DFT results

Hf-Ir-Ga compound Hf3IrGa3 (Cmcm, #63)
functional: r2SCAN
unscreened plasma energy of free electrons: 3.55 eV
least unscreened plasma energy over polarisations: 2.97 eV
lowest plasmon: 17.36 eV
plasmonic quality −ε1/ε2 at 633 nm: 0.11
sunlight absorbed by an opaque piece: 43 %
daylight through a 10 nm film: 28 %

La-Sc-Zn-Ga compound LaScZnGa (F-43m, #216)
functional: r2SCAN
states at the Fermi level per eV per atom of its element (La 5d): 0.96
states at the Fermi level per eV per atom of its element (La 4f): 0.12
states at the Fermi level per eV per atom of its element (Sc 3d): 1.40
states at the Fermi level per eV per atom of its element (Zn 3d): 0.014
states at the Fermi level per eV per atom of its element (Ga 4s): 0.027
states at the Fermi level per eV per atom of its element (Ga 4p): 0.16

PdAsS (Pbcn, #60)
functional: r²SCAN+rVV10
hole density of states mass: 4.2 m_e
effective density of valence states at 300 K: 2.1e+20 per cm³
distance to the next valence band: 0.00 eV

RbMgNpBr6 (P-31c)
functional: r²SCAN+rVV10
volume: 36 Å³/atom

K2AgUCl8 (potassium silver uranium chloride) (P2/m, #10)
functional: r²SCAN+U
electron effective mass: 9.30 m_e

NaLi2RuF6 (sodium lithium ruthenium fluoride) (R3, #146)
functional: HSE06
calculated least direct gap: 2.83 eV

Dy-Ni-Ga compound DyNiGa (Pnma, #62)
functional: r2SCAN
field gradient Vzz (Ni): 4.41 ×10²¹ V/m²
field gradient's asymmetry (Ni): 0.40
quadrupole coupling size (Ni): 17.3 MHz
highest NQR line (Ni): 8.87 MHz
field gradient Vzz (Ga): 5.48 ×10²¹ V/m²
field gradient's asymmetry (Ga): 0.06

K3LiU2S6 (potassium lithium uranium sulfide) (C2/m, #12)
functional: HSE06
calculated band gap: 2.4 eV